Compound, Case, Method, Remark, Work function after adsorption [eV]
bare Rh(111), "adsorbed atomic H, coverage 1.01 per nm²", r²SCAN on r²SCAN+rVV10 geometries, -, 5.16
pristine Cu(111), "intact adsorbed AlMe2Cl, θ = 1.14 nm⁻²", r²SCAN on r²SCAN+rVV10 geometries, -, 4.83
"TiSi₂(001) (Strukturbericht C54, clean surface)", "reacted SiMe3Cl (split into C3H9Si (on Si and Ti) and Cl (on Ti)), θ = 0.64 nm⁻²", r²SCAN on r²SCAN+rVV10 geometries, "the thin slab distorts; the surface is metastable, as it has a lower form; other products may be lower", 3.77
Ru(0001) with one hcp-bound O atom per four top-layer Ru atoms (2×2 periodicity), "adsorbed atomic H, θ = 0.99 nm⁻²", r²SCAN on r²SCAN+rVV10 geometries, -, 5.24
bare RuAl(110) surface, "reacted dicobalt hexacarbonyl tert-butylacetylene (split into C10H9Co2O4 (on Al and Ru), 2 × CO (on Ru) and H (on Ru)), θ = 1.00 nm⁻²", r²SCAN on r²SCAN+rVV10 geometries, other products may be lower, 5.19
adsorbate-free CoSi₂(111) cut to expose an intact Si-Co-Si sandwich layer, "reacted AlMe3 (split into CH3Al (on Co and Si) and 2 × CH3 (on Si)), θ = 0.91 nm⁻²", r²SCAN on r²SCAN+rVV10 geometries, other products may be lower, 4.73
pristine W(110), "intact adsorbed SiMe2(NMe2)2, θ = 0.88 nm⁻²", r²SCAN on r²SCAN+rVV10 geometries, "at best metastable, as a reacted form is lower", 3.06
"Mo(110), with half a layer of O in threefold hollows (2×1)", "intact adsorbed SiHMe3, coverage 0.89 per nm²", r²SCAN on r²SCAN+rVV10 geometries, "at best metastable, as a reacted form is lower", 4.23
pristine Al(111), "reacted O2 (split into 2 × O (on Al)), θ = 0.91 nm⁻²", r²SCAN on r²SCAN+rVV10 geometries, other products may be lower, 4.04
bare TiN(100) surface, "intact adsorbed SiHCl3, θ = 0.86 nm⁻²", r²SCAN on r²SCAN+rVV10 geometries, "at best metastable, as a reacted form is lower", 3.49
pristine Ir(111), "intact adsorbed OH, θ = 0.98 nm⁻²", r²SCAN on r²SCAN+rVV10 geometries, -, 5.37
bare NiAl(110), "intact adsorbed pyridine, coverage 1.08 per nm²", r²SCAN on r²SCAN+rVV10 geometries, -, 3.09